DFT results

Compound & Space group & Method & Remark & Result \\
\hline
TiAlN$_{2}$ (titanium aluminum nitride) & I4$_{1}$/amd, #141 & DFT-PBEsol & - & volume per atom 9 Å3/atom \\
LaPtSb & P3m1 & PET-MAD-S 1.6 (machine-learned potential) & doubtful & VRH shear modulus G 27.54 GPa; VRH Young's modulus 74.38 GPa; elastic constant C$_{11}$ 149.7 GPa; elastic constant C$_{12}$ 113.9 GPa; elastic constant C$_{13}$ 42.53 GPa; elastic constant C$_{33}$ 99.70 GPa \\